First-principles data

rev-vdW-DF2 predicts that the AlFI2–I bond-breaking step AlFI3* → AlFI2* + I* on Al-terminated D023-ZrAl3(110) has a Al-I distance in the transition state (breaking bond) of 2.70 Å, a magnitude of the transition state's imaginary frequency (rigid slab) of 66 cm-1, a net Bader charge on the adsorbate in the transition state of -1.01 e and a zero-point correction to the forward barrier of -0.02 eV.

rev-vdW-DF2 predicts that AlI3* dissociation to AlI2* + I* over Cl-precovered (8.2 nm⁻²), Al-terminated θ-CuAl2(001) (lateral cell area: 1.46 nm²) (remark: the surface itself rearranges; the layer rearranges into a higher form than its reference, and a lower one may exist) has a Al-I distance in the transition state (breaking bond) of 3.18 Å, a magnitude of the transition state's imaginary frequency (rigid slab) of 105 cm-1, a net Bader charge on the adsorbate in the transition state of 0.19 e and a zero-point correction to the forward barrier of -0.01 eV.

rev-vdW-DF2 predicts that the reaction AlI3* → AlI2* + I* on Al-terminated γ-TiAl(110) precovered with 8.8 CH3 per nm² (lateral cell area: 1.37 nm²) (remark: the layer has a lower arrangement that the search missed; the barrier may be too high, as the path starts above the reactants' lowest state; the saddle has no imaginary mode on a rigid slab; the surface itself rearranges; the search may have missed a lower arrangement of the layer; may include a further rebuilding of the surface; the layer is metastable) has a Al-I distance in the transition state (breaking bond) of 3.19 Å, a net Bader charge on the adsorbate in the transition state of -0.95 e and a zero-point correction to the forward barrier of -0.01 eV.